Within r²SCAN on r²SCAN+rVV10 geometries, a C atom (in CH3; bonded to 3 H, and to 3 Mo of the surface) of reacted AlMe2Cl (split into CH3AlCl (on Mo and O) and CH3 (on Mo)) on Mo(110) with half a monolayer of O adsorbed at three-fold hollows in a (2×1) pattern (surface coverage 0.89 nm⁻²) (remark: other products may be lower) is found to have a Bader charge of C (ground state) of -0.55 e, a Bader charge of C (with the core hole, counting its charge) of -1.25 e and an adsorbate's gain of Bader electrons with the core hole (which overstates the charge transfer) of 0.56.
Within r²SCAN on r²SCAN+rVV10 geometries, a C atom (in C2H6AlO; bonded to 3 H and C) of the adsorbed product of the step O-AlEt2* + H2O → O-AlEt(OH)* + C2H6 (earlier: AlEt3 monomer binds at O-H and loses Et as C2H6) on silanol-terminated SiO2 (α-cristobalite, (101) face) with 4.9 single ≡Si–OH sites per nm² (surface coverage 0.61 nm⁻²) (remark: the product may have lower forms) is found to have a Bader charge of C (ground state) of 0.01 e, a Bader charge of C (with the core hole, counting its charge) of -1.06 e and an adsorbate's gain of Bader electrons with the core hole (which overstates the charge transfer) of 0.06.
A C atom (bonded to 2 H, C and Pd; one of 2 alike) of gaseous (allyl)(cyclopentadienyl)palladium (PdCp(allyl)) (isolated, in vacuum) was studied in r²SCAN on r²SCAN+rVV10 geometries, where its Bader charge of C (ground state) equals -0.07 e and its Bader charge of C (with the core hole, counting its charge) equals -1.15 e.
A C atom (bonded to 2 H, C and S) of intact adsorbed EtSH on bare, distorted (100) surface of cubic TaN (surface coverage 0.65 nm⁻²) was studied in r²SCAN on r²SCAN+rVV10 geometries (remark: the thin slab distorts; the surface is metastable, as it has a lower form), where its Bader charge of C (ground state) equals -0.07 e, its Bader charge of C (with the core hole, counting its charge) equals -1.08 e and its adsorbate's gain of Bader electrons with the core hole (which overstates the charge transfer) equals 0.74.
A C atom (in C5CrO5; bonded to O and Cr; one of 4 alike) of reacted Cr(CO)6 (split into C5CrO5 (on Al and Ni) and CO (on Ni)) on bare NiAl(110) (coverage 1.08 per nm²) was studied in r²SCAN on r²SCAN+rVV10 geometries (remark: other products may be lower), where its Bader charge of C (ground state) equals 0.95 e, its Bader charge of C (with the core hole, counting its charge) equals 0.31 e, its adsorbate's gain of Bader electrons with the core hole (which overstates the charge transfer) equals 0.89 and its range of the initial-state C 1s shifts over the like atoms (highest less lowest) equals 0.42 eV.
A C atom (in CH3O; bonded to 3 H and O) of reacted HCHO (turned into CH3O (with H from the slab, on Ru)) on ruthenium (0001) bearing a complete H adlayer in the fcc positions (surface coverage 0.99 nm⁻²) was studied in r²SCAN on r²SCAN+rVV10 geometries (remark: other products may be lower), where its Bader charge of C (ground state) equals 0.49 e, its Bader charge of C (with the core hole, counting its charge) equals -0.60 e and its adsorbate's gain of Bader electrons with the core hole (which overstates the charge transfer) equals 0.45.
A C atom (in C8H8O2Ru; bonded to 2 H and 2 C; one of 2 alike) of the adsorbed product of the step Ru(chd)(CO)3 → Ru(chd)(CO)2* + CO (chd = 1,3-cyclohexadiene) on hydroxylated α-Al2O3(0001) slab carrying 15.3 bridging OH groups per square nanometer of surface (surface coverage 0.73 nm⁻²) was studied in r²SCAN on r²SCAN+rVV10 geometries (remark: the product may have lower forms), where its Bader charge of C (ground state) equals 0.06 e, its Bader charge of C (with the core hole, counting its charge) equals -1.05 e, its adsorbate's gain of Bader electrons with the core hole (which overstates the charge transfer) equals 0.11 and its range of the initial-state C 1s shifts over the like atoms (highest less lowest) equals 0.06 eV.
Within r²SCAN on r²SCAN+rVV10 geometries, a C atom (in C6H17HfN2O; bonded to 2 H, N and C; one of 2 alike) of the adsorbed product of the step O-Hf(NEtMe)3* + H2O → O-Hf(NEtMe)2(OH)* + HNEtMe (earlier: Hf(NEtMe)4 binds at O-H and loses NEtMe as HNEtMe) on OH-terminated m-HfO2(-111) (terminal OH: 2.3 nm⁻², bridging OH: 2.3 nm⁻²) (surface coverage 0.76 nm⁻²) (remark: the product may have lower forms) is found to have a Bader charge of C (ground state) of 0.36 e, a Bader charge of C (with the core hole, counting its charge) of -0.73 e, an adsorbate's gain of Bader electrons with the core hole (which overstates the charge transfer) of 0.14 and a range of the initial-state C 1s shifts over the like atoms (highest less lowest) of 0.06 eV.
Within r²SCAN on r²SCAN+rVV10 geometries, a C atom (bonded to 2 C and Bi; one of 3 alike) of gaseous triphenylbismuth (BiPh3) (isolated, in vacuum) is found to have a Bader charge of C (ground state) of -0.38 e and a Bader charge of C (with the core hole, counting its charge) of -1.26 e.
Within r²SCAN on r²SCAN+rVV10 geometries, a C atom (bonded to 3 H and C; one of 3 alike) of intact adsorbed tBuCOOH on pristine Cu(111) (surface coverage 1.14 nm⁻²) is found to have a Bader charge of C (ground state) of -0.04 e and a range of the initial-state C 1s shifts over the like atoms (highest less lowest) of 0.23 eV.
Within r²SCAN on r²SCAN+rVV10 geometries, a C atom (in CO; bonded to O, and to 2 Si of the surface) of reacted CO (inserted into a surface Si-Si bond) on Si(100)-(2×1) with one OH and one H coadsorbed on each dimer in a non-alternating arrangement along the row (surface coverage 0.85 nm⁻²) (remark: other products may be lower) is found to have a Bader charge of C (ground state) of -0.22 e.
Within DFT-r2SCAN, interstitial C (C_i) diffusion in dinickel silicide (Pnma) (at the top of the highest barrier on the 3D diffusion pathway, 3 Ni and 1 Si neighboring C) is found to have a Bader charge of C of -1.33 e and a Bader volume of C of 9.4 Å³.